Task: estimate the GGA-PBEsol result for MoCrW2O12 (space group No. 25).
Answer: density of states within about 0.4 eV of the Fermi energy 0.116 states/eV per atom

Q: What does rev-vdW-DF2 give for a neutral Te interstitial in NbWS2Te2 (space group P-6m2) (24-atom cell, from the pure elements)?
A: The E_form is 3.60 eV.